{"compound": "Au₄Ga₂Bi₃", "space_group": "C2/m", "method": "DFT (r2SCAN)", "electric field gradient Vzz at Ga [×10²¹ V/m²]": -2.71, "asymmetry parameter of the electric field gradient at Ga": 0.12, "magnitude of the Ga quadrupole coupling constant [MHz]": 11.2, "maximum gallium nuclear quadrupole resonance (NQR) frequency [MHz]": 5.62}
{"compound": "NaCe3Se4", "space_group": "Pm-3m", "method": "r2SCAN+rVV10", "average volume per atom [A^3/atom]": 26.9}
{"compound": "Tl₂Co(H₂P₂O₇)₂·2H₂O", "space_group": "P1̄", "method": "hybrid DFT (HSE06)", "maximum absolute local magnetic moment on Co (atomic-sphere integration) [Bohr magnetons]": 2.66}
{"compound": "Dy₃NSe₃", "space_group": "Pnma", "method": "DFT (r2SCAN)", "remark": "4f levels left out", "band-gap shift per unit pressure [meV/GPa]": -59.5, "theoretical hydrostatic deformation potential of the gap (dE_g/dlnV) [eV]": 3.85, "theoretical volume deformation potential of the minimum direct band gap [eV]": 3.85, "bulk modulus (K) [GPa]": 64.7}
{"compound": "ZrTi₆Ge₄", "space_group": "R3̄m", "method": "DFT (r2SCAN)", "average Zr Bader charge [e]": 1.48, "average Ti Bader charge [e]": 0.90, "average Ge Bader charge [e]": -1.73}
{"compound": "LaYRh6B4", "space_group": "Pmmm", "method": "DFT (r2SCAN)", "average volume per atom [A^3/atom]": 13.4}
{"compound": "K₂CuF₄", "space_group": "I4/mmm", "method": "DFT (r2SCAN)", "Pugh ratio (K/G)": 2.53, "speed of sound (longitudinal) [km/s]": 4.59, "transverse wave speed cT [km/s]": 2.34, "Debye velocity [km/s]": 2.62, "Debye temp. [K]": 315, "minimum lattice contribution to the thermal conductivity [W/m·K]": 0.84, "measured": "K2CuF4 (tetragonal): longitudinal speed of sound 4.42 km/s (298 K, Hill average of single-crystal constants, Brillouin scattering), transverse speed of sound 2.475 km/s (298 K, Hill average of single-crystal constants, Brillouin scattering), Debye temperature 328.3 K (298 K, from elastic constants, Hill average of measured single-crystal constants, Brillouin scattering)"}
{"compound": "Y₂GeBr₂", "space_group": "P3̄m1", "method": "r2SCAN+rVV10", "occupation n_4d per Y atom": 1.8, "occupation n_4s per Ge atom": 1.4, "DOS-weighted average of E − E_VBM over occupied Ge 4s states [eV]": -7.73, "occupation n_4p per Ge atom": 3.3, "DOS-weighted average of E − E_VBM over occupied Ge 4p states [eV]": -1.28, "occupation n_4p per Br atom": 5.4}